Simulation summary

rhombohedral ordered Hf$_{0.5}$Ti$_{0.5}$VN$_{2}$ in R3m, rhombohedral by DFT-PBEsol → K$_{0}$ 305 GPa
Hf2SnS5Se in Cm by PET-OMat-S+D3(BJ) (machine-learned potential) → K$_{0}$ 37 GPa
monoclinic Mg$_{2}$Pd$_{5}$Ag$_{2}$Au$_{3}$ in C2/m, monoclinic by SevenNet-l3i5 (machine-learned potential) → K$_{0}$ 118 GPa
monoclinic ordered LiBa$_{0.5}$Sr$_{0.25}$Ca$_{0.25}$P in C2/m, monoclinic by DFT-r2SCAN → K$_{0}$ 45 GPa
orthorhombic V$_{2}$Pd$_{3}$Au$_{3}$ in Fmmm, orthorhombic by SevenNet-0 (machine-learned potential) → K$_{0}$ 153 GPa
hexagonal Sc$_{6}$CuTe$_{2}$ in P-62m, hexagonal by DFT-PBEsol → K$_{0}$ 79 GPa
monoclinic ordered LaZnSi$_{0.25}$Ge$_{0.75}$ in C2, monoclinic by DFT-r2SCAN → K$_{0}$ 75 GPa
orthorhombic NaLuRhSb in Imm2, orthorhombic by DFT-r2SCAN → K$_{0}$ 97 GPa
cubic MgZrPdCu in F-43m, cubic by EAM (force field) → K$_{0}$ 114 GPa
monoclinic La$_{3}$Au$_{4}$Sn$_{2}$ in C2/m, monoclinic by DFT-PBEsol → K$_{0}$ 85 GPa
monoclinic Y$_{6}$SiTe$_{3}$S$_{2}$ in C2/m, monoclinic by DFT-PBEsol → K$_{0}$ 76 GPa
antifluorite Be$_{2}$C by DFT-HSE06 → K$_{0}$ 213 GPa